DFT results

DFT-LDA run on polar orthorhombic (Pca21) HfO2 with Mg on 3.12% of the cation sites and compensating vacancies on 1.56% of the O sites, stress-free, one quasi-random Hf31MgO63 cell, uniform polarization reversal with the polar and spacer layers swapping roles (remark: the same calculation in r2SCAN+rVV10 missed its lab check; another path to the same state is lower; real films switch at far lower fields) finished: intrinsic switching field from the maximum slope of the energy path, forward = 22.8 MV/cm, intrinsic coercive field from max. dE/dP along the path, backward switching = 19.7 MV/cm
GGA-PBEsol run on wurtzite Al0.67Sc0.33N with Gd on 8.33% of the cation sites, stress-free, one quasi-random Al28Sc16Gd4N48 cell, uniform polarization reversal through the layered hexagonal structure (remark: the same calculation in r2SCAN+rVV10 missed its lab check; real films switch at far lower fields) finished: intrinsic switching field from the maximum slope of the energy path, forward = 10.2 MV/cm, intrinsic coercive field from max. dE/dP along the path, backward switching = 10.4 MV/cm
HSE06 (partly with r2SCAN force constants) + T-matrix and Boltzmann transport run on zinc-blende AlAs, Si atom occupying an As lattice site, 1E20 defects/cc, defect charge -1, free-carrier scattering off (remark: the same calculation in r2SCAN missed its lab check on dopants that give free carriers; the defect's scattering is probably a little low) finished: average inverse relaxation time for phonon-defect scattering at 0.5 THz = 0.0074 ns⁻¹, average inverse relaxation time for phonon-defect scattering at 1 THz = 0.12 ns⁻¹, average inverse relaxation time for phonon-defect scattering at 1.5 THz = 0.64 ns⁻¹, average inverse relaxation time for phonon-defect scattering at 2 THz = 2.2 ns⁻¹, average inverse relaxation time for phonon-defect scattering at 3 THz = 17 ns⁻¹, average inverse relaxation time for phonon-defect scattering at 4 THz = 29 ns⁻¹
HSE06 (partly with r2SCAN force constants) + T-matrix and Boltzmann transport run on wurtzite ZnO, Li atom occupying a Zn lattice site, 1E20 defects/cc, defect charge -1, free-carrier scattering off (remark: the same calculation in r2SCAN missed its lab check on dopants that give free carriers; the defect's scattering is probably a little low) finished: phonon thermal conductivity normal to the c-axis at 300 K = 43.8 W/(m·K), κ_L ∥ c at 300 K = 45.1 W/(m·K)
r²SCAN run on InAs (space group F-43m) doped with 5.6×10²⁰ cm⁻³ Cd occupying 3.12% of the In sublattice, periodic dopant array, charge state q = 0, cell fixed to the undoped r2SCAN+rVV10 lattice, no SOC (remark: not checked against measurements) finished: E_V − E_F = 0.175 eV, depth of E_F below the CB edge = 0.305 eV
ωB97M-V//ωB97X-D3(BJ) run on gas-phase dissociative electron attachment e⁻ + HNsBu2 → CH3CH2CHNHCH(CH3)CH2CH3 + CH3⁻, parent molecule: di-sec-butylamine (remark: not checked against measurements) finished: thermochemical threshold at 0 K = 3.37 eV
rev-vdW-DF2 run on CH3/MoSi2(110) adlayer (tetragonal, Mo/Si-terminated substrate), simulation cell of 1.25 nm² in the surface plane finished: work function at an adsorbate density of 0.8 nm⁻² = 4.28 eV, q_Bader per adsorbate (average, 0.8 nm⁻²) = -0.67 e, work function at an adsorbate density of 5.6 nm⁻² = 4.78 eV, q_Bader per adsorbate (average, 5.6 nm⁻²) = -0.46 e, work function at an adsorbate density of 7.2 nm⁻² = 4.59 eV, q_Bader per adsorbate (average, 7.2 nm⁻²) = -0.54 e
r2SCAN+rVV10 run on brookite-phase TiO2 with 2 scandium substituted for titanium and 1 oxygen vacancy for every 16 formula units, most stable of the configurations tested, unstressed, P1 space group (remark: not checked against measurements; the brookite cell's phonons weren't tested) finished: mean bond distance around Ti = 1.924 Å, effective co-ordination number of titanium = 5.4, mean bond distance around Sc = 2.083 Å, effective co-ordination number of scandium = 5.9